At the rVV10 level, Fr₂Ga₂P₂O (C2/m) shows a calculated smallest direct gap of 1.082 eV.